According to r2SCAN, MAX-phase Ti2GaN has a free-carrier plasma frequency of 3.81 eV, a root-mean-square Fermi velocity of 4.21 ×10⁵ m/s, a product of resistivity and mean free path of 15.3 ×10⁻¹⁶ Ω m², a lowest free-carrier plasma energy of 3.77 eV, a maximum plasma frequency of 3.84 eV and a ρλ along the most favorable axis of 13.9 ×10⁻¹⁶ Ω m².
At the r2SCAN level, SrPt2SnGe (#129) shows a free-carrier plasma frequency of 4.78 eV, a root-mean-square Fermi velocity of 6.69 ×10⁵ m/s, a product of resistivity and mean free path of 14.8 ×10⁻¹⁶ Ω m², a lowest free-carrier plasma energy of 3.25 eV, a maximum plasma frequency of 5.39 eV and a ρλ along the most favorable axis of 11.3 ×10⁻¹⁶ Ω m².